DFT results

formula	case	functional	remark	result
an interstitial O2 molecule in amorphous Ga2O3	at a site beside a void where it rests at charge 0 as a triplet O2 molecule, with O bonded to no metal, and O bonded to no metal	r²SCAN	a learned potential made the glass; not checked against measurements, and a related check on crystals missed; one site in one model	U_eff -0.62 eV
O2 as a molecular interstitial in an amorphous oxide with cation composition In:Zn = 1:5	next to a void, where at charge 0 it settles as molecular O2 in the triplet state, one O lacking metal bonds and the other forming a 2.34 Å bond to Zn	HISS	a learned potential made the glass; not checked against measurements, and a related check on crystals missed; one site in one model; includes a lasting rearrangement of the glass	U_eff 1.97 eV
H_i near the a-Al2O3/a-InGa3Zn2O8 interface	distance to interface 1 = 0.6 Å, in a-InGa3Zn2O8, CN(O) = 1 at q = +1, CN(Ga) = 1 and CN(Zn) = 1 at q = -1	r²SCAN	one site in one model; the H stays a proton, with its electrons on the stack's own atoms; not converged with the cell's size; its depth differs with its charge; the same calculation in HSE06 missed its lab check	effective U for charge state 0 -3.02 eV
O interstitial in amorphous In-Ga-O (In:Ga = 1:5)	site geometry at q = 0: peroxide, O(1)–Ga 1.97, 2.01 Å, O(2)–Ga 1.95 Å, O(2)–In 2.23 Å	HSE	a learned potential made the glass; not checked against measurements, and a related check on crystals missed; a single hole may be bound too weakly; one site in one model	U_eff -1.07 eV
self-trapped holes (a peroxide at charge +2) in amorphous In-Ga-Zn oxide (In:Ga:Zn = 1:1:2)	on atoms within a few Å of an O site at the top of the valence band, originally bonded to Zn at 1.93 Å, Zn at 1.97 Å, Zn at 1.98 Å, Zn at 2.04 Å	HSE	a learned potential made the glass; not checked against measurements, and a related check on crystals missed; a single hole may be bound too weakly; one site in one model	U_eff -1.08 eV
H interstitial near SiO2 on polar-face 4H-SiC	1.6 Å into the amorphous SiO2 from interface 1, the Si face, (0001), of 4H-SiC against SiO2, bonded to 1 O at charge +1, bonded to 1 Si at charge -1	HISS	one site in one model; the H stays a proton, with its electrons on the stack's own atoms; its depth differs with its charge; the same calculation in HSE06 missed its lab check	effective U for charge state 0 -1.59 eV
substitutional N on the O site in amorphous In-Zn-O (In:Zn = 5:1)	O site, originally CN = 3 with r(O–In) = 2.04, 2.11, 2.15 Å	HISS	a learned potential made the glass; not checked against measurements, and a related check on crystals missed; a single hole may be bound too weakly; one site in one model	U_eff 1.07 eV
STHs (O-O peroxide defect, q = +2) in a-Ga-Zn-O (Ga/Zn = 2/1)	on atoms within a few Å of an O site at the VBM, initially bonded to Ga (1.82 Å), Zn (1.90 Å) and Zn (1.93 Å)	HSE	a learned potential made the glass; not checked against measurements, and a related check on crystals missed; a single hole may be bound too weakly; one site in one model	U_eff -0.78 eV